DFT results

## Li2(B2H7)(BH4) in Cmmm, No. 65
r²SCAN results
density: 0.71 g/cm^3
atomization energy per atom: 3.23 eV/atom

## MnRuIrSi in F-43m
r²SCAN results
density: 11.97 g/cm^3
atomization energy per atom: 5.91 eV/atom
electronic DOS g(EF): 0.36 per eV per atom

## Mo2O3 in Fddd, No. 70
r2SCAN+U results
density: 6.15 g/cm^3
energy above the lowest-energy combination of other phases: 102 meV per atom

## CrAl3C3 in R3m
GGA-PBEsol results
density: 3.57 g/cm^3
energy above the lowest-energy combination of other phases: 226 meV per atom
electronic DOS g(EF): 0.19 per eV per atom